## orthorhombic lead ytterbium sulfide (PbYb2S4) (space group Pnma, orthorhombic), (110)-oriented surface, top layer S (out of Pb2S2), then Yb (out of YbS), a half layer of S, S (out of YbS), YbS, Pb2S (out of Pb2S2) and YbS
r2SCAN+rVV10 results
directionally averaged tensile surface stress: 0.5 N/m

## AgMg2AlTe4 (space group I-42m), (110) surface, ending in AgAlTe2 over Te, from the bulk band edges
r2SCAN+rVV10 results
electron affinity χ: 3.47 eV

## rhombohedral ordered MgTe0.25Se0.75 (space group R3m, rhombohedral), Se_i center
r2SCAN+rVV10 with HSE06 band edges results
remark: further charges may be stable
number of unpaired spins in charge state 0: 0.00
number of unpaired spins in charge state -1: 1
number of unpaired spins in charge state -2: 0.00

## Ba2GeTe2Se2 (space group P21/m), N on Te's site, site 2e at 0.61 0.25 0.91, in the growth that favours it most
r2SCAN+rVV10 with HSE06 band edges results
E_form (E_F at midgap): 3.50 eV

## orthorhombic Ca2Si, Si_i center, in the growth that favours it most
r2SCAN with HSE06 band edges results
E_form at the VBM (q = +3): 2.32 eV
E_form at the VBM (q = +2): 1.68 eV
E_form at the VBM (q = +1): 1.71 eV
E_form at the VBM (q = 0): 2.12 eV

## hexagonal Ta2N (space group P-31m, trigonal), dilute B_N center
r2SCAN meta-GGA results
ΔH_sol at saturation: 0.09 eV
solute relaxation volume: 3.3 Å³ per solute atom

## monoclinic GaSnICl4 (space group C2/m, monoclinic)
r2SCAN+rVV10 results
calculated electronic band gap: 2.97 eV

## ZnTe (space group F-43m), interstitial H
HSE06 hybrid DFT results
metastable E(0/+1) - E_VBM: 1.60 eV
metastable donor ionization energy (0/+1): 0.64 eV
metastable acceptor ionization energy (-1/0): 0.68 eV
metastable E_CBM - E(-1/0): 1.55 eV